First-principles data

compound & space group & method & result \\
\hline
O$_{13}$S$_{2}$Sc$_{2}$Te$_{2}$ & No. 2 & r2SCAN & DOS effective mass m$_{d}$* of the conduction band 2.7 m_e; N$_{c}$ at 300 K 1.1e+20 cm⁻³; energy separation between the two lowest conduction bands 0.34 eV; effective mass of holes 9.1 m_e; m*$_{DOS}$,h 8.2 m_e; effective DOS N$_{v}$ (T = 300 K) 5.9e+20 cm⁻³ \\
BK$_{3}$Se$_{3}$ & No. 15 & r2SCAN+rVV10 & DOS effective mass m$_{d}$* of the conduction band 2.9 m_e; N$_{c}$ at 300 K 1.3e+20 cm⁻³; energy separation between the two lowest conduction bands 0.01 eV; effective mass of holes 2.4 m_e; m*$_{DOS}$,h 4.2 m_e; effective DOS N$_{v}$ (T = 300 K) 2.2e+20 cm⁻³ \\
CdF$_{4}$In$_{2}$ & No. 139 & r2SCAN+rVV10 & DOS effective mass m$_{d}$* of the conduction band 0.74 m_e; N$_{c}$ at 300 K 1.6e+19 cm⁻³; energy separation between the two lowest conduction bands 0.08 eV; effective mass of holes 0.58 m_e; m*$_{DOS}$,h 2.0 m_e; effective DOS N$_{v}$ (T = 300 K) 7.3e+19 cm⁻³ \\
F$_{3}$InTl & No. 139 & r2SCAN & DOS effective mass m$_{d}$* of the conduction band 0.96 m_e; N$_{c}$ at 300 K 2.4e+19 cm⁻³; energy separation between the two lowest conduction bands 1.27 eV; effective mass of holes 2.9 m_e; m*$_{DOS}$,h 4.0 m_e; effective DOS N$_{v}$ (T = 300 K) 2e+20 cm⁻³ \\
TiVMo2O6 & R3 & r2SCAN+U & DOS effective mass m$_{d}$* of the conduction band 12 m_e; N$_{c}$ at 300 K 1.1e+21 cm⁻³; energy separation to the next conduction band of the same spin 0.04 eV; ΔE from CBM to opposite-spin CBM 0.21 eV; effective mass of holes 5.1 m_e; m*$_{DOS}$,h 3.7 m_e \\
O$_{7}$S$_{2}$Zn & No. 2 & r2SCAN & DOS effective mass m$_{d}$* of the conduction band 0.56 m_e; N$_{c}$ at 300 K 1e+19 cm⁻³; energy separation between the two lowest conduction bands 1.53 eV; effective mass of holes 5.3 m_e; m*$_{DOS}$,h 7.0 m_e; effective DOS N$_{v}$ (T = 300 K) 4.7e+20 cm⁻³ \\
BrN$_{2}$Nd$_{3}$Se & No. 62 & r2SCAN+rVV10 & DOS effective mass m$_{d}$* of the conduction band 2.7 m_e; N$_{c}$ at 300 K 1.1e+20 cm⁻³; energy separation between the two lowest conduction bands 0.00 eV; effective mass of holes 2.1 m_e; m*$_{DOS}$,h 5.5 m_e; effective DOS N$_{v}$ (T = 300 K) 3.2e+20 cm⁻³ \\
Cl$_{8}$K$_{5}$Mn & No. 65 & r2SCAN+U+rVV10 & DOS effective mass m$_{d}$* of the conduction band 9.5 m_e; N$_{c}$ at 300 K 7.3e+20 cm⁻³; energy separation to the next conduction band of the same spin 4.12 eV; ΔE from CBM to opposite-spin CBM 2.65 eV; effective mass of holes 48 m_e; m*$_{DOS}$,h 9.7 m_e \\
Be$_{2}$H$_{6}$Zn & No. 72 & r2SCAN & DOS effective mass m$_{d}$* of the conduction band 0.67 m_e; N$_{c}$ at 300 K 1.4e+19 cm⁻³; energy separation between the two lowest conduction bands 0.61 eV; effective mass of holes 1.5 m_e; m*$_{DOS}$,h 2.9 m_e; effective DOS N$_{v}$ (T = 300 K) 1.3e+20 cm⁻³ \\
Li3NpS3 & R-3 & r2SCAN & DOS effective mass m$_{d}$* of the conduction band 9.9 m_e; N$_{c}$ at 300 K 7.8e+20 cm⁻³; energy separation to the next conduction band of the same spin 0.00 eV; effective mass of holes 7.9 m_e; m*$_{DOS}$,h 6.6 m_e; effective DOS N$_{v}$ (T = 300 K) 4.3e+20 cm⁻³ \\
BaO$_{10}$Si$_{3}$Yb$_{2}$ & No. 11 & r2SCAN & DOS effective mass m$_{d}$* of the conduction band 28 m_e; N$_{c}$ at 300 K 3.7e+21 cm⁻³; energy separation to the next conduction band of the same spin 0.02 eV; effective mass of holes 23 m_e; m*$_{DOS}$,h 14 m_e; effective DOS N$_{v}$ (T = 300 K) 1.3e+21 cm⁻³ \\
Cu2Mg3(PO4)3 & C2/c & r2SCAN & DOS effective mass m$_{d}$* of the conduction band 25 m_e; N$_{c}$ at 300 K 3.2e+21 cm⁻³; energy separation to the next conduction band of the same spin 2.74 eV; effective mass of holes 3.2 m_e; m*$_{DOS}$,h 8.2 m_e; effective DOS N$_{v}$ (T = 300 K) 5.9e+20 cm⁻³ \\
Cl$_{6}$InPbRb & No. 163 & r2SCAN+rVV10 & DOS effective mass m$_{d}$* of the conduction band 2.0 m_e; N$_{c}$ at 300 K 7.4e+19 cm⁻³; energy separation between the two lowest conduction bands 0.00 eV; effective mass of holes 18 m_e; m*$_{DOS}$,h 20 m_e; effective DOS N$_{v}$ (T = 300 K) 2.2e+21 cm⁻³ \\
Ba$_{2}$IO$_{2}$SSb & No. 11 & r2SCAN+rVV10 & DOS effective mass m$_{d}$* of the conduction band 1.9 m_e; N$_{c}$ at 300 K 6.7e+19 cm⁻³; energy separation between the two lowest conduction bands 0.68 eV; effective mass of holes 2.1 m_e; m*$_{DOS}$,h 3.2 m_e; effective DOS N$_{v}$ (T = 300 K) 1.4e+20 cm⁻³ \\
Ag$_{2}$F$_{8}$HgTl & No. 22 & r2SCAN & DOS effective mass m$_{d}$* of the conduction band 14 m_e; N$_{c}$ at 300 K 1.3e+21 cm⁻³; energy separation to the next conduction band of the same spin 0.03 eV; effective mass of holes 44 m_e; m*$_{DOS}$,h 18 m_e; effective DOS N$_{v}$ (T = 300 K) 2e+21 cm⁻³ \\
CoGeLiTi & No. 216 & r2SCAN & DOS effective mass m$_{d}$* of the conduction band 12 m_e; N$_{c}$ at 300 K 1.1e+21 cm⁻³; energy separation between the two lowest conduction bands 0.18 eV; effective mass of holes 1.4 m_e; m*$_{DOS}$,h 5.8 m_e; effective DOS N$_{v}$ (T = 300 K) 3.5e+20 cm⁻³ \\
C$_{12}$H$_{9}$Cl$_{4}$NO$_{2}$ & No. 2 & r2SCAN+rVV10 & DOS effective mass m$_{d}$* of the conduction band 9.2 m_e; N$_{c}$ at 300 K 7e+20 cm⁻³; energy separation between the two lowest conduction bands 0.06 eV; effective mass of holes 4.4 m_e; m*$_{DOS}$,h 4.4 m_e; effective DOS N$_{v}$ (T = 300 K) 2.3e+20 cm⁻³ \\
AgO$_{4}$Se & No. 2 & r2SCAN & DOS effective mass m$_{d}$* of the conduction band 10 m_e; N$_{c}$ at 300 K 8e+20 cm⁻³; energy separation to the next conduction band of the same spin 0.11 eV; effective mass of holes 4.3 m_e; m*$_{DOS}$,h 6.7 m_e; effective DOS N$_{v}$ (T = 300 K) 4.3e+20 cm⁻³ \\
AlO$_{6}$PaSr$_{2}$ & No. 14 & r2SCAN & DOS effective mass m$_{d}$* of the conduction band 38 m_e; N$_{c}$ at 300 K 6e+21 cm⁻³; energy separation between the two lowest conduction bands 0.00 eV; effective mass of holes 10 m_e; m*$_{DOS}$,h 21 m_e; effective DOS N$_{v}$ (T = 300 K) 2.4e+21 cm⁻³ \\
KO$_{5}$PSn & No. 33 & r2SCAN & DOS effective mass m$_{d}$* of the conduction band 0.47 m_e; N$_{c}$ at 300 K 8.2e+18 cm⁻³; energy separation between the two lowest conduction bands 0.65 eV; effective mass of holes 4.0 m_e; m*$_{DOS}$,h 5.1 m_e; effective DOS N$_{v}$ (T = 300 K) 2.9e+20 cm⁻³ \\
HfPr$_{2}$S$_{5}$ & No. 62 & r2SCAN & DOS effective mass m$_{d}$* of the conduction band 0.61 m_e; N$_{c}$ at 300 K 1.2e+19 cm⁻³; energy separation between the two lowest conduction bands 0.53 eV; effective mass of holes 0.67 m_e; m*$_{DOS}$,h 0.66 m_e; effective DOS N$_{v}$ (T = 300 K) 1.4e+19 cm⁻³ \\
Nb$_{3}$O$_{24}$P$_{6}$Ti & No. 1 & r2SCAN+U & DOS effective mass m$_{d}$* of the conduction band 6.8 m_e; N$_{c}$ at 300 K 4.5e+20 cm⁻³; energy separation to the next conduction band of the same spin 0.01 eV; ΔE from CBM to opposite-spin CBM 0.03 eV; m*$_{DOS}$,h 14 m_e; effective DOS N$_{v}$ (T = 300 K) 1.3e+21 cm⁻³ \\
Ba2Ge & Fm-3m & r2SCAN & DOS effective mass m$_{d}$* of the conduction band 2.1 m_e; N$_{c}$ at 300 K 7.8e+19 cm⁻³; energy separation between the two lowest conduction bands 1.10 eV; effective mass of holes 0.84 m_e; m*$_{DOS}$,h 2.5 m_e; effective DOS N$_{v}$ (T = 300 K) 1e+20 cm⁻³ \\
TbErAg2S4 & Cmm2 & r2SCAN & DOS effective mass m$_{d}$* of the conduction band 0.57 m_e; N$_{c}$ at 300 K 1.1e+19 cm⁻³; energy separation between the two lowest conduction bands 0.17 eV; effective mass of holes 0.71 m_e; m*$_{DOS}$,h 0.69 m_e; effective DOS N$_{v}$ (T = 300 K) 1.4e+19 cm⁻³ \\
Li2AgSnF8 & Cmmm & r2SCAN & DOS effective mass m$_{d}$* of the conduction band 23 m_e; N$_{c}$ at 300 K 2.7e+21 cm⁻³; energy separation to the next conduction band of the same spin 2.89 eV; effective mass of holes 5.1 m_e; m*$_{DOS}$,h 15 m_e; effective DOS N$_{v}$ (T = 300 K) 1.5e+21 cm⁻³ \\
Br$_{6}$EuFr$_{2}$Na & No. 225 & r2SCAN+rVV10 & DOS effective mass m$_{d}$* of the conduction band 6.5 m_e; N$_{c}$ at 300 K 4.2e+20 cm⁻³; energy separation to the next conduction band of the same spin 4.16 eV; effective mass of holes 3.0 m_e; m*$_{DOS}$,h 7.8 m_e; effective DOS N$_{v}$ (T = 300 K) 5.5e+20 cm⁻³ \\
As$_{3}$GaK$_{6}$ & No. 11 & r2SCAN+rVV10 & DOS effective mass m$_{d}$* of the conduction band 0.24 m_e; N$_{c}$ at 300 K 2.9e+18 cm⁻³; energy separation between the two lowest conduction bands 0.97 eV; effective mass of holes 2.4 m_e; m*$_{DOS}$,h 2.6 m_e; effective DOS N$_{v}$ (T = 300 K) 1.1e+20 cm⁻³ \\
NiMnTi2O6 & R3 & r2SCAN+U & DOS effective mass m$_{d}$* of the conduction band 20 m_e; N$_{c}$ at 300 K 2.2e+21 cm⁻³; energy separation to the next conduction band of the same spin 0.03 eV; effective mass of holes 11 m_e; m*$_{DOS}$,h 15 m_e; effective DOS N$_{v}$ (T = 300 K) 1.5e+21 cm⁻³ \\
Mn5Cr(PO4)6 & P1 & r2SCAN+U & DOS effective mass m$_{d}$* of the conduction band 1.6 m_e; N$_{c}$ at 300 K 5.1e+19 cm⁻³; energy separation to the next conduction band of the same spin 0.46 eV; ΔE from CBM to opposite-spin CBM 0.25 eV; effective mass of holes 4.1 m_e; m*$_{DOS}$,h 4.4 m_e \\
AgCuVO4 & I-4 & r2SCAN & DOS effective mass m$_{d}$* of the conduction band 1.9 m_e; N$_{c}$ at 300 K 6.5e+19 cm⁻³; energy separation to the next conduction band of the same spin 1.71 eV; effective mass of holes 3.5 m_e; m*$_{DOS}$,h 7.0 m_e; effective DOS N$_{v}$ (T = 300 K) 4.6e+20 cm⁻³ \\
Cs3YSc2Te6 & C2/m & r2SCAN+rVV10 & DOS effective mass m$_{d}$* of the conduction band 1.5 m_e; N$_{c}$ at 300 K 4.5e+19 cm⁻³; energy separation between the two lowest conduction bands 0.16 eV; effective mass of holes 0.49 m_e; m*$_{DOS}$,h 1.0 m_e; effective DOS N$_{v}$ (T = 300 K) 2.5e+19 cm⁻³ \\
AlPu$_{3}$S$_{6}$ & No. 36 & r2SCAN & DOS effective mass m$_{d}$* of the conduction band 8.3 m_e; N$_{c}$ at 300 K 6e+20 cm⁻³; energy separation to the next conduction band of the same spin 0.00 eV; effective mass of holes 28 m_e; m*$_{DOS}$,h 11 m_e; effective DOS N$_{v}$ (T = 300 K) 9.4e+20 cm⁻³ \\